DFT results

AgZrLaN (space group Cmcm), biaxially strained by +1% in the (100) plane; DFT (PBEsol); volume per atom 19 Å3/atom
VSCl (space group C2/m), uniaxially strained by -0.8% along [010]; r2SCAN+D3(BJ); longest center-to-vertex distance in the S coordination polyhedron 2.272 Å; average Poisson strain 0.154 %
Y3IrCuNiAl3 (space group P-6); hybrid DFT (HSE06); density of states N(E) averaged over approximately EF ± 0.4 eV 0.612 states/eV per atom
Sr4Cu4AsPBi2 (space group P-6m2); DFT (PBEsol); volume per atom 24 Å3/atom
ZnRh₂Ba₂ (space group R3̄m); DFT (LDA); density of states N(E) averaged over approximately EF ± 0.2 eV 0.775 states/eV per atom
Li5SbO5 (space group C2/m); DFT (r2SCAN); ΔEf -2.1 eV per atom
Y5AuIn4 (space group P4/mmm); PET-OMat-S (machine-learned potential); lowest zone-centre optic mode frequency (negative when imaginary) 36.93 1/cm
MnScCsI₆ (space group P312); MS1; highest spin magnetic moment among all atomic sites 4.507 μB